Relaxed structures from a DFT study of AlCl3 adsorbed on Al/Ir-terminated IrAl(110) precovered with 2.9 PF3 per nm²

They can include metastable forms and reference structures, such as a clean host or a free molecule. Learned potentials proposed many of the starting structures, and made any amorphous part.

A slab (Al33Cl3F9Ir32P3), relaxed in rev-vdW-DF2 with the first 32 atoms held:
80
Lattice="10.4141 0 0 -3.4714 9.8185 0 0 0 25" pbc="T T F"
Ir 0.868 1.227 6
Al 3.471 1.227 6
Ir 6.075 1.227 6
Al 8.678 1.227 6
Al 0 3.682 6
Ir 2.603 3.682 6
Al 5.207 3.682 6
Ir 7.81 3.682 6
Ir -0.868 6.136 6
Al 1.736 6.136 6
Ir 4.339 6.136 6
Al 6.943 6.136 6
Al -1.736 8.591 6
Ir 0.868 8.591 6
Al 3.471 8.591 6
Ir 6.075 8.591 6
Al 0 0 8.126
Ir 2.603 0 8.126
Al 5.207 0 8.126
Ir 7.81 0 8.126
Ir -0.868 2.455 8.126
Al 1.736 2.455 8.126
Ir 4.339 2.455 8.126
Al 6.943 2.455 8.126
Al -1.736 4.909 8.126
Ir 0.868 4.909 8.126
Al 3.471 4.909 8.126
Ir 6.075 4.909 8.126
Ir -2.603 7.364 8.126
Al 0 7.364 8.126
Ir 2.603 7.364 8.126
Al 5.207 7.364 8.126
Al 3.455 1.213 10.233
Ir 6.058 1.232 10.183
Ir 0.815 1.263 10.232
Ir 2.615 3.675 10.211
Ir -0.919 6.176 10.225
Ir 0.911 8.562 10.224
Ir 6.123 8.558 10.227
Al 8.665 1.216 10.261
Al 0.004 3.702 10.259
Al 5.207 3.698 10.276
Ir 7.831 3.666 10.25
Al 1.732 6.119 10.269
Ir 4.318 6.146 10.256
Al 6.924 6.119 10.301
Al -1.724 8.615 10.262
Al 3.487 8.6 10.262
Ir 2.607 0.026 12.249
Ir 4.332 2.452 12.313
Ir 0.834 4.923 12.261
Ir 4.346 9.817 12.256
Al 10.405 0.022 12.407
Al 5.195 0.07 12.45
Al 6.893 2.398 12.407
Al 1.759 2.466 12.437
Ir 5.998 4.924 12.374
Al 8.666 4.937 12.404
Al 0.011 7.387 12.408
Al 5.207 7.379 12.432
Ir 9.511 2.484 12.5
Ir -2.589 7.401 12.51
Ir 2.602 7.397 12.485
Al 3.388 4.883 12.631
P 2.648 7.674 14.649
P -0.842 2.381 14.674
Al 4.441 2.872 14.714
P -2.452 7.531 14.683
Cl 6.227 4.346 14.855
Cl 2.8 4.35 15.136
F 2.631 9.147 15.209
F -1.642 8.708 15.34
F 0.314 1.568 15.384
F 8.369 1.731 15.45
F -0.712 3.701 15.513
F -1.795 6.352 15.494
F 1.478 7.106 15.535
F 3.87 7.174 15.503
F 6.647 7.675 15.537
Cl 4.522 1.629 16.423

A slab (Al33Cl3F9Ir32P3), relaxed in rev-vdW-DF2 with the first 32 atoms held:
80
Lattice="10.4141 0 0 -3.4714 9.8185 0 0 0 25" pbc="T T F"
Ir 0.868 1.227 6
Al 3.471 1.227 6
Ir 6.075 1.227 6
Al 8.678 1.227 6
Al 0 3.682 6
Ir 2.603 3.682 6
Al 5.207 3.682 6
Ir 7.81 3.682 6
Ir -0.868 6.136 6
Al 1.736 6.136 6
Ir 4.339 6.136 6
Al 6.943 6.136 6
Al -1.736 8.591 6
Ir 0.868 8.591 6
Al 3.471 8.591 6
Ir 6.075 8.591 6
Al 0 0 8.126
Ir 2.603 0 8.126
Al 5.207 0 8.126
Ir 7.81 0 8.126
Ir -0.868 2.455 8.126
Al 1.736 2.455 8.126
Ir 4.339 2.455 8.126
Al 6.943 2.455 8.126
Al -1.736 4.909 8.126
Ir 0.868 4.909 8.126
Al 3.471 4.909 8.126
Ir 6.075 4.909 8.126
Ir -2.603 7.364 8.126
Al 0 7.364 8.126
Ir 2.603 7.364 8.126
Al 5.207 7.364 8.126
Ir 0.87 1.238 10.204
Ir 6.106 1.202 10.234
Ir 2.57 3.702 10.234
Al 5.209 3.684 10.235
Ir 7.81 3.681 10.196
Ir 4.338 6.135 10.196
Al -1.731 8.597 10.25
Ir 0.877 8.597 10.204
Al 3.471 1.227 10.253
Al 8.681 1.231 10.266
Al 0 3.673 10.271
Ir -0.873 6.136 10.256
Al 1.738 6.14 10.266
Al 6.938 6.13 10.264
Al 3.463 8.588 10.271
Ir 6.076 8.587 10.256
Ir -0.861 2.448 12.273
Ir 4.329 2.441 12.299
Ir 6.067 4.898 12.261
Ir 2.595 7.367 12.273
Ir -0.87 9.816 12.251
Al 0.04 0.023 12.393
Al 6.903 2.464 12.448
Al 3.493 4.875 12.448
Al 8.656 4.851 12.408
Al 5.16 7.323 12.409
Al 0.009 7.409 12.392
Ir 7.819 0.009 12.482
Ir 0.874 4.92 12.482
Ir 7.8 7.349 12.477
Al 5.199 0.003 12.716
Al 1.741 2.448 12.713
P 8.098 0.154 14.637
P 0.918 5.23 14.636
P 7.662 7.154 14.638
Al 4.121 2.149 14.712
Cl 1.897 1.95 15.145
Cl 1.209 9.803 15.144
F 9.577 0.192 15.214
F 0.462 6.637 15.215
F 8.16 5.823 15.332
F 6.244 7.179 15.332
F 7.581 1.425 15.41
F 2.289 5.165 15.407
F 0.063 4.335 15.597
F -2.025 8.178 15.577
F 4.068 8.868 15.599
Cl 4.997 3.385 16.199

A slab (Al33Cl3F9Ir32P3), relaxed in rev-vdW-DF2 with the first 32 atoms held:
80
Lattice="10.4141 0 0 -3.4714 9.8185 0 0 0 25" pbc="T T F"
Ir 0.868 1.227 6
Al 3.471 1.227 6
Ir 6.075 1.227 6
Al 8.678 1.227 6
Al 0 3.682 6
Ir 2.603 3.682 6
Al 5.207 3.682 6
Ir 7.81 3.682 6
Ir -0.868 6.136 6
Al 1.736 6.136 6
Ir 4.339 6.136 6
Al 6.943 6.136 6
Al -1.736 8.591 6
Ir 0.868 8.591 6
Al 3.471 8.591 6
Ir 6.075 8.591 6
Al 0 0 8.126
Ir 2.603 0 8.126
Al 5.207 0 8.126
Ir 7.81 0 8.126
Ir -0.868 2.455 8.126
Al 1.736 2.455 8.126
Ir 4.339 2.455 8.126
Al 6.943 2.455 8.126
Al -1.736 4.909 8.126
Ir 0.868 4.909 8.126
Al 3.471 4.909 8.126
Ir 6.075 4.909 8.126
Ir -2.603 7.364 8.126
Al 0 7.364 8.126
Ir 2.603 7.364 8.126
Al 5.207 7.364 8.126
Ir 0.878 1.213 10.183
Ir 7.763 3.716 10.227
Ir -0.817 6.099 10.232
Ir 4.394 6.101 10.225
Al -1.744 8.571 10.233
Ir 0.857 8.6 10.211
Ir 6.033 8.622 10.223
Al 3.486 1.233 10.277
Ir 6.091 1.211 10.257
Al 8.681 1.245 10.262
Al -0.007 3.666 10.261
Ir 2.581 3.696 10.25
Al 5.197 3.659 10.301
Al 1.753 6.147 10.259
Al 6.961 6.156 10.262
Al 3.456 8.582 10.269
Ir -2.58 7.377 12.249
Ir 9.542 2.461 12.256
Ir 2.627 7.337 12.26
Ir -0.868 9.811 12.314
Al 0.07 0.013 12.45
Al 1.699 2.39 12.408
Ir 4.379 2.387 12.373
Al 6.956 2.459 12.433
Al -1.712 4.908 12.406
Al 3.502 4.907 12.403
Al 0.004 7.391 12.436
Al 5.225 7.381 12.407
Ir 7.841 0.009 12.484
Ir 0.907 4.886 12.5
Ir 6.105 4.935 12.51
Al 1.738 9.731 12.639
P 8.094 0.135 14.648
Al 2.961 0.238 14.715
P 0.791 4.915 14.674
P 6.184 5.106 14.684
Cl 3.745 2.418 14.852
Cl 1.438 9.016 15.138
F 9.495 0.596 15.204
F 7.029 6.258 15.342
F -0.348 5.751 15.383
F 7.228 1.123 15.511
F 0.561 3.568 15.452
F 6.755 3.91 15.534
F 4.856 5.334 15.498
F 2.001 5.463 15.511
F 4.472 8.658 15.528
Cl -1.702 9.715 16.427

A slab (Al33Cl3F9Ir32P3), relaxed in rev-vdW-DF2 with the first 32 atoms held:
80
Lattice="10.4141 0 0 -3.4714 9.8185 0 0 0 25" pbc="T T F"
Ir 0.868 1.227 6
Al 3.471 1.227 6
Ir 6.075 1.227 6
Al 8.678 1.227 6
Al 0 3.682 6
Ir 2.603 3.682 6
Al 5.207 3.682 6
Ir 7.81 3.682 6
Ir -0.868 6.136 6
Al 1.736 6.136 6
Ir 4.339 6.136 6
Al 6.943 6.136 6
Al -1.736 8.591 6
Ir 0.868 8.591 6
Al 3.471 8.591 6
Ir 6.075 8.591 6
Al 0 0 8.126
Ir 2.603 0 8.126
Al 5.207 0 8.126
Ir 7.81 0 8.126
Ir -0.868 2.455 8.126
Al 1.736 2.455 8.126
Ir 4.339 2.455 8.126
Al 6.943 2.455 8.126
Al -1.736 4.909 8.126
Ir 0.868 4.909 8.126
Al 3.471 4.909 8.126
Ir 6.075 4.909 8.126
Ir -2.603 7.364 8.126
Al 0 7.364 8.126
Ir 2.603 7.364 8.126
Al 5.207 7.364 8.126
Ir 6.126 1.188 10.224
Ir 2.592 3.689 10.21
Ir -0.851 6.131 10.183
Ir 4.391 6.101 10.232
Al 1.751 6.151 10.233
Ir 0.825 8.62 10.224
Ir 6.026 8.624 10.227
Ir 0.888 1.218 10.256
Al 3.475 1.245 10.269
Al 8.697 1.245 10.3
Al -0.001 3.666 10.277
Al 5.203 3.662 10.259
Ir 7.789 3.698 10.25
Al 6.955 6.148 10.261
Al -1.752 8.583 10.262
Al 3.459 8.567 10.262
Ir 2.599 7.338 12.249
Ir 4.372 2.442 12.261
Ir 0.874 4.911 12.315
Ir 7.803 7.366 12.256
Ir -0.791 2.439 12.373
Al 6.954 2.427 12.403
Al 3.446 4.897 12.436
Al -1.688 4.966 12.408
Al 0.011 7.294 12.45
Al 5.216 7.343 12.406
Al 1.724 9.796 12.407
Al 6.943 9.805 12.433
Ir 6.108 4.879 12.5
Ir -0.866 9.786 12.484
Ir 4.324 9.782 12.509
Al 1.818 2.481 12.639
P -0.901 9.503 14.647
Al 0.758 4.491 14.715
P 6.04 4.979 14.674
P 4.188 9.653 14.682
Cl -1.033 3.025 14.852
Cl 2.388 3 15.138
F -0.863 8.028 15.202
F 3.395 8.465 15.341
F 4.88 5.787 15.382
F 1.346 0.166 15.509
F 3.736 0.264 15.531
F 6.986 1.006 15.492
F 5.91 3.657 15.51
F 7.24 5.631 15.454
F 5.505 9.531 15.536
Cl 0.689 5.729 16.428

A slab (Al33Cl3F9Ir32P3), relaxed in rev-vdW-DF2 with the first 32 atoms held:
80
Lattice="10.4141 0 0 -3.4714 9.8185 0 0 0 25" pbc="T T F"
Ir 0.868 1.227 6
Al 3.471 1.227 6
Ir 6.075 1.227 6
Al 8.678 1.227 6
Al 0 3.682 6
Ir 2.603 3.682 6
Al 5.207 3.682 6
Ir 7.81 3.682 6
Ir -0.868 6.136 6
Al 1.736 6.136 6
Ir 4.339 6.136 6
Al 6.943 6.136 6
Al -1.736 8.591 6
Ir 0.868 8.591 6
Al 3.471 8.591 6
Ir 6.075 8.591 6
Al 0 0 8.126
Ir 2.603 0 8.126
Al 5.207 0 8.126
Ir 7.81 0 8.126
Ir -0.868 2.455 8.126
Al 1.736 2.455 8.126
Ir 4.339 2.455 8.126
Al 6.943 2.455 8.126
Al -1.736 4.909 8.126
Ir 0.868 4.909 8.126
Al 3.471 4.909 8.126
Ir 6.075 4.909 8.126
Ir -2.603 7.364 8.126
Al 0 7.364 8.126
Ir 2.603 7.364 8.126
Al 5.207 7.364 8.126
Ir 6.055 1.244 10.247
Ir 0.816 1.265 10.229
Ir 7.859 3.648 10.229
Ir 2.653 3.654 10.231
Al 1.724 6.108 10.236
Ir 4.319 6.139 10.187
Ir -0.916 6.173 10.236
Ir 0.868 8.583 10.178
Ir 6.102 8.575 10.25
Al 3.458 1.222 10.269
Al 8.666 1.209 10.304
Al 0.019 3.707 10.27
Al 5.214 3.704 10.277
Al 6.928 6.119 10.269
Al -1.731 8.614 10.268
Al 3.481 8.605 10.253
Ir 2.587 0.015 12.265
Ir 0.899 4.934 12.261
Ir 6.067 4.91 12.275
Ir 2.579 7.357 12.271
Al 0.004 0.018 12.416
Al 1.746 2.489 12.414
Al 6.941 2.471 12.423
Al -1.729 4.925 12.405
Al 5.161 7.309 12.383
Al 1.681 9.762 12.398
Ir 4.288 9.804 12.364
Ir -0.859 2.483 12.515
Ir 4.332 2.476 12.504
Al 0.031 7.399 12.473
Ir 7.793 7.381 12.506
Al 3.489 4.991 12.831
P 4.37 2.192 14.661
P -0.769 2.534 14.691
P 7.841 7.265 14.681
Al 2.73 7.447 14.69
Cl 4.235 9.194 14.919
F 4.755 0.774 15.233
Cl 3.692 5.505 15.3
F 0.04 3.669 15.415
F -1.704 6.14 15.37
F -0.155 1.306 15.468
F 3.054 2.389 15.504
F 8.308 2.656 15.516
F 6.517 6.992 15.482
F -2.063 8.494 15.511
F 5.354 3.028 15.555
Cl 1.181 7.691 16.126

A slab (Al33Cl3F9Ir32P3), relaxed in rev-vdW-DF2 with the first 32 atoms held:
80
Lattice="10.4141 0 0 -3.4714 9.8185 0 0 0 25" pbc="T T F"
Ir 0.868 1.227 6
Al 3.471 1.227 6
Ir 6.075 1.227 6
Al 8.678 1.227 6
Al 0 3.682 6
Ir 2.603 3.682 6
Al 5.207 3.682 6
Ir 7.81 3.682 6
Ir -0.868 6.136 6
Al 1.736 6.136 6
Ir 4.339 6.136 6
Al 6.943 6.136 6
Al -1.736 8.591 6
Ir 0.868 8.591 6
Al 3.471 8.591 6
Ir 6.075 8.591 6
Al 0 0 8.126
Ir 2.603 0 8.126
Al 5.207 0 8.126
Ir 7.81 0 8.126
Ir -0.868 2.455 8.126
Al 1.736 2.455 8.126
Ir 4.339 2.455 8.126
Al 6.943 2.455 8.126
Al -1.736 4.909 8.126
Ir 0.868 4.909 8.126
Al 3.471 4.909 8.126
Ir 6.075 4.909 8.126
Ir -2.603 7.364 8.126
Al 0 7.364 8.126
Ir 2.603 7.364 8.126
Al 5.207 7.364 8.126
Ir 0.916 1.191 10.239
Ir 6.072 1.231 10.196
Al 8.68 1.23 10.249
Ir 2.557 3.714 10.235
Ir 7.762 3.712 10.231
Ir -0.823 6.102 10.23
Ir 4.385 6.105 10.231
Ir 0.821 8.628 10.232
Al 3.473 8.591 10.247
Ir 6.078 8.589 10.197
Al 3.479 1.248 10.276
Al -0.017 3.658 10.279
Al 5.192 3.669 10.281
Al 6.955 6.148 10.269
Al 1.753 6.159 10.273
Al -1.744 8.572 10.266
Ir 7.813 0.004 12.266
Ir 9.521 2.421 12.268
Ir 4.33 2.457 12.288
Ir -2.596 7.358 12.269
Ir 2.626 7.401 12.259
Al 1.719 2.456 12.43
Al 3.466 4.924 12.428
Al 8.672 4.885 12.421
Al 0.019 7.361 12.402
Al 5.258 0.022 12.465
Al 6.941 2.414 12.501
Ir 0.868 4.915 12.505
Ir 6.076 4.919 12.502
Al 5.203 7.409 12.482
Ir -0.879 9.808 12.512
Al 6.893 9.805 12.486
P 0.815 4.942 14.682
P 6.047 4.929 14.68
P -0.862 9.733 14.653
F 4.112 0.026 15.407
F -0.568 4.75 15.418
F 4.66 4.912 15.428
F 1.29 6.231 15.446
F 6.742 3.762 15.47
F 1.638 3.883 15.505
F 6.696 6.134 15.454
F -1.304 8.463 15.462
F 1.932 0.993 15.569
Cl 7.128 0.286 16.021
Al 5.286 0.329 17.058
Cl 4.536 2.205 17.622
Cl 1.269 8.451 18.158

A slab (Al32F9Ir32P3), relaxed in rev-vdW-DF2 with the first 32 atoms held:
76
Lattice="10.4141 0 0 -3.4714 9.8185 0 0 0 25" pbc="T T F"
Ir 0.868 1.227 6
Al 3.471 1.227 6
Ir 6.075 1.227 6
Al 8.678 1.227 6
Al 0 3.682 6
Ir 2.603 3.682 6
Al 5.207 3.682 6
Ir 7.81 3.682 6
Ir -0.868 6.136 6
Al 1.736 6.136 6
Ir 4.339 6.136 6
Al 6.943 6.136 6
Al -1.736 8.591 6
Ir 0.868 8.591 6
Al 3.471 8.591 6
Ir 6.075 8.591 6
Al 0 0 8.126
Ir 2.603 0 8.126
Al 5.207 0 8.126
Ir 7.81 0 8.126
Ir -0.868 2.455 8.126
Al 1.736 2.455 8.126
Ir 4.339 2.455 8.126
Al 6.943 2.455 8.126
Al -1.736 4.909 8.126
Ir 0.868 4.909 8.126
Al 3.471 4.909 8.126
Ir 6.075 4.909 8.126
Ir -2.603 7.364 8.126
Al 0 7.364 8.126
Ir 2.603 7.364 8.126
Al 5.207 7.364 8.126
Ir 0.87 1.231 10.198
Al 3.481 1.241 10.248
Ir 6.129 1.189 10.234
Ir 2.549 3.72 10.234
Al 5.197 3.668 10.248
Ir 7.81 3.677 10.196
Ir 4.335 6.134 10.196
Ir 0.871 8.594 10.198
Al 8.692 1.229 10.273
Al -0.012 3.676 10.272
Ir -0.874 6.14 10.266
Al 1.733 6.15 10.273
Al 6.935 6.125 10.273
Al -1.726 8.604 10.273
Al 3.47 8.577 10.272
Ir 6.08 8.587 10.265
Ir 2.629 0.036 12.271
Ir 9.547 2.45 12.281
Ir 4.338 2.453 12.256
Ir 6.054 4.88 12.269
Ir 2.599 7.362 12.281
Al 0.053 0.037 12.428
Al 8.642 4.854 12.424
Al 5.168 7.311 12.424
Al 0.017 7.426 12.428
Al 5.188 0.013 12.487
Al 1.754 2.441 12.487
Al 6.919 2.479 12.475
Ir 0.855 4.923 12.496
Al 3.502 4.895 12.475
Ir 7.804 7.354 12.487
Ir 4.357 9.811 12.496
P 7.709 7.218 14.65
P 7.835 0.119 14.663
P 0.971 4.968 14.663
F 9.204 0.268 15.438
F 7.087 1.313 15.384
F 2.346 4.659 15.384
F 8.226 5.912 15.38
F 0.656 6.308 15.44
F 6.305 7.272 15.382
F 0.076 4 15.521
F -1.959 8.271 15.548
F 3.749 8.771 15.522
